Computed values

| Formula | Space group | System | Theory | Remark | Substitution energy [eV] |
|---|---|---|---|---|---|
| In₇NP₆ | Cm, No. 8 | Si atom occupying an In lattice site (site 3 of 7), 1 in every 21 substituted | HSE | doubtful | 0.7 |
| GeHfO₈Si₂ | Cmm2, No. 35 | N atom occupying an O lattice site (next to 1 Ge, 1 Hf and 1 Si), 1 in every 16 substituted | HSE | - | 5.0 |
| Al₅As₅In₂P₂ | Cm, No. 8 | Hg atom occupying an In lattice site (next to 4 As), 1 in every 6 substituted | HSE | doubtful: it includes the strain energy of another functional's geometry | 1.6 |
| B2 RuV | - | Sb atom occupying a Ru lattice site, 1 in every 16 substituted | SevenNet-0 (machine-learned potential) | - | 1.0 |
| InSeS | P21/c | Ga substituting for In, 1 in 8 | HSE | doubtful: it includes the strain energy of another functional's geometry | 0.1 |
| ScRuSi | P-62m | Sn substituting for Si (9-fold site), 1 in 9 | PET-MAD-S 1.6 (machine-learned potential) | - | 1.2 |
| Ge₂S₅Se₅Sn₃ | P1, No. 1 | P atom occupying a S lattice site (site 2 of 5), 1 in every 10 substituted | MACE-MPA-0+D3(BJ) (machine-learned potential) | - | 1.6 |
| Br₄CaRb₂ | C2/m, No. 12 | Se atom occupying a Br lattice site (next to 2 Ca), 1 in every 20 substituted | BEEF-vdW | doubtful: it includes the strain energy of another functional's geometry | 2.6 |
| Sr2Pt3AgGe4 | C222 | Si substituting for Ge (site 3 of 3), 1 in 12 | r²SCAN | - | -0.2 |
| La₂MgPt₃Sn₄ | C222, No. 21 | Zn atom occupying a Sn lattice site (site 3 of 3), 1 in every 12 substituted | HSE | doubtful: it includes the strain energy of another functional's geometry | 0.9 |
| double perovskite GeLa₂MgO₆ | - | In atom occupying a Ge lattice site, 1 in every 4 substituted | HSE | doubtful: it includes the strain energy of another functional's geometry | 4.5 |
| Ta6C3N | R3 | Ge substituting for C (site 3 of 3), 1 in 12 | r²SCAN | - | 4.5 |
| Ni₃PdSc₄ | R3̄m, No. 166 | Au atom occupying a Pd lattice site, 1 in every 4 substituted | r2SCAN+SOC | doubtful: it includes the strain energy of another functional's geometry | 0.1 |
| AlGa₃Sb₄ | Amm2, No. 38 | As atom occupying a Sb lattice site (next to 4 Ga), 1 in every 16 substituted | AM05 | doubtful: it includes the strain energy of another functional's geometry | -0.2 |
| BaCaGe₂Ni₄ | P6̄m2, No. 187 | Cu atom occupying a Ni lattice site (6-fold site), 1 in every 16 substituted | r²SCAN | - | 0.2 |
| dimagnesium germanide (Mg₂Ge) | P4/nmm, No. 129 | Cd atom occupying a Mg lattice site (12-fold site), 1 in every 16 substituted | HSE | - | 0.4 |
| Ni₅V₄ | I4/mmm, No. 139 | Cu atom occupying a Ni lattice site (next to 8 Ni and 4 V), 1 in every 15 substituted | r²SCAN | - | 0.4 |
| LuRhSn | P31m, No. 157 | Cu atom occupying a Rh lattice site (next to 6 Lu and 3 Sn), 1 in every 9 substituted | HSE | doubtful: it includes the strain energy of another functional's geometry | 1.1 |
| Al₆CoRh₂Ru₃ | C2/m, No. 12 | Pd atom occupying a Ru lattice site (site 1 of 2), 1 in every 6 substituted | PET-MAD-S 1.6 (machine-learned potential) | - | -0.5 |
| AlBaMgPd | R3m, No. 160 | Ge atom occupying an Al lattice site, 1 in every 8 substituted | MS-PBEl | doubtful: it includes the strain energy of another functional's geometry | -0.5 |
| P₃Pd₄Sr₂Zn | C222, No. 21 | Au atom occupying a Pd lattice site (site 1 of 3), 1 in every 12 substituted | OFR2 | doubtful: it includes the strain energy of another functional's geometry | 0.7 |
| B₂Mo₃ | P4/mbm, No. 127 | Pd atom occupying a Mo lattice site (6-fold site), 1 in every 18 substituted | GGA-PBEsol | - | 1.7 |
| Ga3PAsSb | P-4m2 | Se substituting for As, 1 in 4 | r2SCAN+D3(BJ)-ATM | doubtful | 0.5 |
| Ba₃Nb₂O₉Sr | P3̄m1, No. 164 | Hf atom occupying a Nb lattice site, 1 in every 4 substituted | PET-OMat-S (machine-learned potential) | - | -0.4 |